Computed values

Ba2GaSn4 (P2_1/m) by r2SCAN meta-GGA → electron occupation of the 5s subshell per tin atom 1.5, Sn 5s-band center vs. EF (occupied states) -7.08 eV, electron occupation of the 5p subshell per tin atom 3.0, Sn 5p-band center vs. EF (occupied states) -2.29 eV
Li3PaI2Cl6 (C2/m) by r²SCAN shifted to the HSE06 gap+SOC → refractive index n (λ → ∞) 1.93, electronic part of the relative permittivity (εel) 3.73, refractive index at 589 nm 2.10, zero-frequency electronic birefringence Δn(0) 0.031, birefringence Δn at 589 nm 0.118, threshold energy for direct absorption of 1 per micrometer 1.87 eV
Li2FeIn(P2O7)2 (P1) by r²SCAN+U → average Bader charge of Li 0.92 e, average Bader charge of Fe 2.08 e, average Bader charge of In 2.13 e, average Bader charge of P 3.89 e, average Bader charge of O -1.54 e
LaGaSn (Cc) by r2SCAN meta-GGA → electron occupation of the 4p subshell per gallium atom 2.1, Ga 4p-band center vs. EF (occupied states) -3.14 eV, electron occupation of the 5s subshell per tin atom 1.2, Sn 5s-band center vs. EF (occupied states) -8.08 eV, electron occupation of the 5p subshell per tin atom 2.7, Sn 5p-band center vs. EF (occupied states) -2.93 eV
Fe2(NH3)10OCl4·8NH3 (P-1) by r²SCAN+U+rVV10 → E above hull 0.0 meV/atom, volumetric mass density 1.35 g/cm³
Zr2SbP (P6_3/mmc) by r2SCAN meta-GGA → unscreened plasma frequency 2.53 eV, r.m.s. Fermi speed 4.50 ×10⁵ m/s, ρ·λ 38.1 ×10⁻¹⁶ Ω m², min. plasma freq. 2.35 eV, largest intraband plasma frequency 2.61 eV, electrical resistivity times electron mean free path (ρ·λ) for transport along the best axis 35.1 ×10⁻¹⁶ Ω m²
Ti2VAl (P4/mmm) by r2SCAN meta-GGA → formation energy -0.26 eV/atom
RbPu2Cl5 (I4/mcm) by r²SCAN+rVV10 → Js 0.66 T, degree of spin polarisation at the Fermi energy 100 %